Computed values

PdIrHf$_4$ (space group P4/mcc) was studied in r²SCAN, where its ε′(633 nm) equals -4.6 and its imaginary part of the dielectric function at 633 nm equals 19.

Within r²SCAN, Ga$_6$In$_5$ (space group C2/m) is found to have an average In Bader charge of 0.20 e and an average Ga Bader charge of -0.16 e.

Within r2SCAN+rVV10, Np$_3$CrK$_3$S$_8$ (space group R$\bar{3}$m) is found to have a potassium 3p occupation number per atom of 6.0, a potassium 3p band centre (filled states only, Fermi level at zero) of -14.38 eV, a chromium 3d occupation number per atom of 4.6, a chromium 3d band centre (filled states only, Fermi level at zero) of -2.80 eV, a neptunium 6d occupation number per atom of 2.1 and a neptunium 5f occupation number per atom of 4.0.

PdRuZr$_6$ (space group I4/mmm) was studied in r²SCAN, where its average QTAIM atomic volume of Zr equals 19.3 Å³, its average QTAIM atomic volume of Ru equals 24.4 Å³ and its average QTAIM atomic volume of Pd equals 22.3 Å³.

Within r²SCAN, Mn$_2$BaGe$_2$ (space group I4/mmm) is found to have a wavelength of the dip in R(λ) of 480 nm and a reflectance at the dip minimum of 39 %.

mercury sulfide (space group Pmn2$_1$) was studied in HSE, where its theoretical band-gap energy equals 1.29 eV. Experiment gives HgS (hexagonal, P3121) a band gap of 2.0 eV (300 K).

Within r²SCAN, Sn$_2$CdMgK$_4$ (space group P$\bar{6}$m2) is found to have an average volume per atom of 36.2 Å³/atom.

CoCrO$_4$·H$_2$O (space group C2/c) was studied in r2SCAN+U, where its magnetic moment per atom equals 0.00 μ_B/atom.

ZnIrSr (space group Imma) was studied in r²SCAN, where its shortest Ir–Zn bond length equals 2.72 Å and its shortest Sr–Ir bond length equals 3.08 Å.

Within r2SCAN+U shifted to the HSE06 gap, elpasolite ULiCs$_2$Cl$_6$ is found to have a static refractive index n(0) of 1.73, an electronic part of the relative permittivity (ε$_{el}$) of 2.99, a real refractive index (589 nm) of 1.77, a V-number of 20, an E$_{onset}$ (direct absorption, α = 1/μm) of 3.18 eV and a theoretical absorption onset energy minus bandgap of 0.04 eV.

LiBe4P3 (space group R-3m) was studied in r²SCAN, where its theoretical minimum vertical gap between the valence and conduction bands equals 2.36 eV.

Within r2SCAN shifted to the HSE06 gap, Be$_2$TlRbF$_6$ (space group Imma) is found to have an E$_{onset}$ (direct absorption, α = 1/μm) of 5.45 eV, a theoretical absorption onset energy minus bandgap of 0.00 eV, an E$_{onset}$ (direct absorption, α = 10/μm) of 5.56 eV, an absorption coefficient at 589 nm from direct transitions of 0.00 per μm and an ideal solar cell efficiency for a 0.5 μm thick absorber with direct absorption only of 0.0 %.

Within r²SCAN, MgSr$_2$O$_2$Cl$_2$ (space group I4/mmm) is found to have a non-SOC r2SCAN band gap of 4.34 eV.

Ti2Cr4Ge3C3 (space group C2/c) was studied in r²SCAN, where its principal EFG component V$_{zz}$ at the Ti site equals -1.05 ×10²¹ V/m², its EFG asymmetry (Ti) equals 0.52, its Ti quadrupolar coupling constant C$_Q$ (absolute value) equals 6.25 MHz and its highest zero-field quadrupole resonance frequency of the Ti nuclei equals 1.30 MHz.

Within r²SCAN, Mo$_2$Ta (space group Cmcm) (remark: metallic, and in good metals electrons carry most of the heat) is found to have an electronic thermal conductivity from the Wiedemann–Franz law at 300 K of 130 W/m·K, a bulk modulus divided by modulus of rigidity of 2.23, a longitudinal acoustic velocity of 5.64 km/s, a speed of sound (transverse waves) of 2.99 km/s, an average sound velocity of 3.34 km/s, a Debye temperature θ$_D$ of 392 K and a theoretical minimum κ$_L$ of 1.0 W/m·K.

Within r²SCAN, the 151Eu Mössbauer resonance in Eu$_2$BaSi$_3$O$_{10}$ (space group P2$_1$/m) is found to have a Eu isomer shift δ (vs. EuF$_3$) of 2.1 mm/s.

Within r2SCAN+U, FrCoAlF6 (space group Imma) is found to have an average volume per atom of 14.8 Å³/atom.

Within r2SCAN+U+rVV10, CoCu$_2$Br$_5$ (space group Cm) is found to have a principal EFG component V$_{zz}$ at the Cu site of -5.44 ×10²¹ V/m², an EFG asymmetry (Cu) of 0.54, a Cu quadrupolar coupling constant C$_Q$ (absolute value) of 28.9 MHz, a highest zero-field quadrupole resonance frequency of the Cu nuclei of 15.1 MHz, a principal EFG component V$_{zz}$ at the Co site of 1.04 ×10²¹ V/m² and an EFG asymmetry (Co) of 0.20.

Within r²SCAN, RbNa2InF6 (space group R3) is found to have a shortest In–F bond length of 2.09 Å, a shortest Na–F bond length of 2.21 Å and a shortest Rb–F bond length of 2.67 Å.

In$_{12}$AgLa$_3$ (space group P4/mmm) was studied in r²SCAN, where its CIELAB lightness L* equals 89, its colour parameter a* equals 1, its color parameter b* equals 2 and its chroma C* equals 2.

Within r2SCAN+rVV10, K2ZrSnSe4 (space group P2/m) is found to have a single-crystal elastic constant C11 of 89.3 GPa, a single-crystal elastic constant C12 of 21.0 GPa, a single-crystal elastic constant C13 of 23.4 GPa, a single-crystal elastic constant C22 of 80.3 GPa, a single-crystal elastic constant C23 of 23.6 GPa and a single-crystal elastic constant C33 of 62.5 GPa.

MnYGe$_3$ (space group P6$_3$/mmc) was studied in r²SCAN, where its Mn atomic magnetic moment μ(Mn) equals 3.22 μB and its Ge atomic magnetic moment μ(Ge) equals -0.04 μB.

Within r²SCAN, Ga$_4$Pd$_2$NiY (space group R$\bar{3}$m) is found to have a shortest Pd–Ga bond length of 2.51 Å, a shortest Ni–Ga bond length of 2.52 Å and a shortest Y–Ga bond length of 3.00 Å.

Within r²SCAN, TiHfCa$_2$P$_4$ (space group P2/m) is found to have a single-crystal elastic constant C11 of 162 GPa, a single-crystal elastic constant C12 of 42.8 GPa, a single-crystal elastic constant C13 of 56.0 GPa, a single-crystal elastic constant C22 of 163 GPa, a single-crystal elastic constant C23 of 56.8 GPa and a single-crystal elastic constant C33 of 153 GPa.

BiPd$_9$Cr$_2$ (space group P4/mmm) was studied in r²SCAN, where its average volume per atom equals 15.6 Å³/atom.

Ag2ZnGa8 (space group C2/m) was studied in r²SCAN, where its CIELAB lightness L* equals 89, its colour parameter a* equals 1, its color parameter b* equals -2 and its chroma C* equals 2.

Within r2SCAN+rVV10, HfSc$_2$Sb$_3$ (space group I4/mmm) (remark: metallic, and in good metals electrons carry most of the heat) is found to have a bulk modulus divided by modulus of rigidity of 1.74, a longitudinal acoustic velocity of 4.55 km/s, a speed of sound (transverse waves) of 2.59 km/s, an average sound velocity of 2.88 km/s, a Debye temperature θ$_D$ of 295 K and a theoretical minimum κ$_L$ of 0.64 W/m·K.

Within r²SCAN, Zn$_3$Pd$_2$Sr$_2$ (space group C2/m) is found to have a principal EFG component V$_{zz}$ at the Sr site of -6.96 ×10²¹ V/m², an EFG asymmetry (Sr) of 0.40, a Sr quadrupolar coupling constant C$_Q$ (absolute value) of 51.3 MHz, a highest zero-field quadrupole resonance frequency of the Sr nuclei of 8.44 MHz, a principal EFG component V$_{zz}$ at the Pd site of 10.6 ×10²¹ V/m² and an EFG asymmetry (Pd) of 0.69.

The 57Fe Mössbauer resonance in AlFe$_3$Ti$_2$ (space group P4/mmm) was studied in r²SCAN, where its site-averaged ⁵⁷Fe isomer shift δ$_{IS}$ referenced to bcc iron equals -0.12 mm/s.

MnRbH$_3$ (space group P6$_3$/mmc) was studied in r²SCAN, where its formation energy from the elements equals -0.17 eV/atom.

AlNiMg$_{30}$O$_{32}$ (space group P4/mmm) was studied in r2SCAN+U shifted to the HSE06 gap, where its static refractive index n(0) equals 1.71, its electronic part of the relative permittivity (ε$_{el}$) equals 2.91, its real refractive index (589 nm) equals 1.72, its double refraction at long wavelengths equals 0.011, its birefringence at 589 nm equals 0.014 and its E$_{onset}$ (direct absorption, α = 1/μm) equals 5.73 eV.

tin(II) hydroxychloride (space group C2/m) was studied in HSE, where its theoretical minimum vertical gap between the valence and conduction bands equals 3.29 eV, its theoretical E$_{gap}$ with SO coupling equals 3.23 eV and its theoretical min. direct gap (incl. SOC) equals 3.26 eV.